Simulation summary

Calculations on the reaction CH2CN* → CHCN* + H* on Mo(110) with harmonic transition-state theory on rev-vdW-DF2 (remark: this method missed its lab check on barriers) yield a log₁₀ of the forward rate constant kf (s⁻¹) at 200 °C of 7.3, a log₁₀ of the forward rate constant kf (s⁻¹) at 300 °C of 8.3, a log₁₀ of the forward rate constant kf (s⁻¹) at 400 °C of 9.0 and a log10 of the site-normalized backward rate constant in s⁻¹ at unit coverages, 300 °C of 4.7.
With harmonic transition-state theory on r²SCAN+rVV10//rev-vdW-DF2, we obtain for the reaction Ru(cod)(CO)3* → Ru(CO)3* + cod* on Ru(0001) (cod: 1,5-cyclooctadiene) (remark: the same calculation in rev-vdW-DF2 missed its lab check on barriers; a ligand is bound by another atom than usual) a log₁₀ of the forward rate constant kf (s⁻¹) at 200 °C of -7.9, a log₁₀ of the forward rate constant kf (s⁻¹) at 300 °C of -4.0 and a log₁₀ of the forward rate constant kf (s⁻¹) at 400 °C of -1.1.